CaS (P63/mmc) was studied in r²SCAN, where its elastic stiffness C11 equals 110 GPa, its elastic stiffness C12 equals 39.6 GPa, its elastic stiffness C13 equals 24.8 GPa, its elastic stiffness C33 equals 146 GPa and its elastic stiffness C44 equals 37.7 GPa.

Within r2SCAN+rVV10, C12H24CuN10O8 (P-1) is found to have a local magnetic moment on Cu of 0.70 μ_B.

SrRh2Sn4 (Pnma) was studied in r²SCAN, where its Sr 4d projected DOS at the Fermi level (states/eV per Sr atom) equals 0.22, its Rh 4d projected DOS at the Fermi level (states/eV per Rh atom) equals 0.32, its Sn 5s projected DOS at the Fermi level (states/eV per Sn atom) equals 0.042 and its Sn 5p projected DOS at the Fermi level (states/eV per Sn atom) equals 0.25.

SmHIBr (R3m) was studied in r2SCAN+rVV10, where its average electron effective mass equals 1.10 m_e.

Mg4RhIn3 (P4/mmm) was studied in r²SCAN, where its optical absorption per unit volume of a small spherical particle in water between 400 and 700 nm equals 11 μm²/μm³ and its optical absorption per unit volume of a small spherical particle in water between 700 and 1350 nm equals 2.2 μm²/μm³.

Within r2SCAN+rVV10, Cs2CeAc2S6 (C2/m) is found to have an Ac 5f electron count per atom (filled states) of 0.5, an occupied Ac 5f band center relative to the valence band maximum of -1.97 eV, a S 3p electron count per atom (filled states) of 4.7 and an occupied S 3p band center relative to the valence band maximum of -0.98 eV.

Mg3AgAu2 (P-3m1) was studied in r²SCAN, where its compression modulus equals 84 GPa.

BiAg₃Br₂Cl₆ (C2/m) was studied in HSE, where its maximum absolute site-projected moment within Ag spheres equals 0.28 μ_B and its maximum absolute site-projected moment within Br spheres equals 0.27 μ_B.

Within r2SCAN+rVV10, the Ba-Y-Al compound BaYAl (Cmcm) is found to have a ⟨q_Bader⟩(Ba) of 0.49 e, a ⟨q_Bader⟩(Y) of 1.06 e and a ⟨q_Bader⟩(Al) of -1.54 e.

copper indium telluride (CuInTe₂) (Pmn2₁) was studied in r2SCAN+rVV10, where its opaque-surface solar absorptance α_sol equals 64 %, its visible transmittance T_vis at a film thickness of 10 nm equals 51 %, its spectral width of the hyperbolic regime equals 0.00 eV and its average interband dielectric loss factor ε″ over the 800–2500 nm band equals 6.6.

Within r²SCAN, the Sc-Pt-Cu compound Sc₅Pt₄Cu (P4/mmm) is found to have a wavelength of the reflectance dip of 430 nm and a reflectivity at the bottom of the spectral dip of 18 %.

Within r²SCAN, Li4MnPu3Se8 (R-3m) is found to have an absolute local spin moment on Mn including SOC of 4.46 μ_B, an absolute local spin moment on Pu including SOC of 4.44 μ_B and a net spin magnetic moment including spin–orbit interaction of 18.56 μB per formula unit.

the Ba-Au-In compound Ba₂AuIn₅ (Cmcm) was studied in r²SCAN, where its wavelength of the reflectance dip equals 520 nm and its reflectivity at the bottom of the spectral dip equals 57 %.

Within HSE, PtSnO4 (I41md) is found to have a calculated direct band gap of 2.65 eV, a calculated SOC-corrected band gap of 2.64 eV and a calculated SOC-corrected minimum direct gap of 2.73 eV.

MgLaGeH (P4/nmm) was studied in r²SCAN, where its electric field gradient (EFG) V_zz at hydrogen nuclei equals -0.15 ×10²¹ V/m², its η_Q(H) equals 0.00, its magnitude of the H quadrupole coupling constant equals 0.010 MHz and its highest nuclear quadrupole resonance frequency of hydrogen equals 0.008 MHz.

Within r²SCAN, the Sc-Rh-Pt compound ScRhPt₆ (P4/mmm) is found to have an average interband dielectric loss factor ε″ over the 800–2500 nm band of 57.

zinc aluminum chromium selenide (Zn₃Al₂Cr₁₂Se₂₄) (I-4m2) was studied in r2SCAN shifted to the HSE06 gap, where its static refractive index n(0) equals 3.03, its high-frequency dielectric constant equals 9.21, its refractive index at 589 nm equals 3.68, its Δn (long-wavelength limit) equals 0.003, its birefringence at 589 nm equals 0.082 and its photon energy hν at the 1 per micron onset of direct absorption equals 1.56 eV.

Within r2SCAN+rVV10, potassium lithium neptunium bromide (KLiNpBr₅) (C2/c) is found to have a DOS effective mass m_d* of the conduction band of 21 m_e, a 300 K effective density of conduction-band states N_C of 2.4e+21 cm^-3, an energy distance to the next-lowest conduction band with the same spin orientation of 0.00 eV, a separation between the spin-up and spin-down conduction band minima of 0.79 eV, a hole mass of 7.9 m_e and a hole DOS effective mass of 4.3 m_e.

Within r²SCAN, Y2RuPtC (P4/mmm) is found to have a calculated SOC-corrected band gap of 0.00 eV.

Within r²SCAN, the Pd-Ag-Bi compound Pd₁₂AgBi₃ (P4/mmm) is found to have a minimum palladium–bismuth bond distance d_min of 2.78 angstrom, a minimum palladium–silver bond distance d_min of 2.81 angstrom and a closest Pd–Pd contact distance of 2.81 angstrom.

Within r²SCAN, Ru₅Ta₂B₂P (P4/mbm) is found to have a ⟨q_Bader⟩(Ta) of 1.42 e, a ⟨q_Bader⟩(Ru) of -0.38 e, a ⟨q_Bader⟩(B) of -0.32 e and a ⟨q_Bader⟩(P) of -0.28 e.

Within r²SCAN, Y₄GeSeS₂ (P2/m) is found to have a minimum yttrium–sulfur bond distance d_min of 2.79 angstrom, a minimum yttrium–germanium bond distance d_min of 2.82 angstrom and a minimum yttrium–selenium bond distance d_min of 2.89 angstrom.

body-centered cubic radium was studied in r²SCAN, where its closest Ra–Ra contact distance equals 4.55 angstrom.

B2 MgSc (Pm-3m) was studied in r²SCAN, where its elastic stiffness C11 equals 68.3 GPa, its elastic stiffness C12 equals 43.8 GPa and its elastic stiffness C44 equals 58.6 GPa.